FeO (C2/c) was studied in PBEsol+DMFT at 600 K, where its magnetic ions' share of the states at the poorer edge of that gap equals 0.00 %.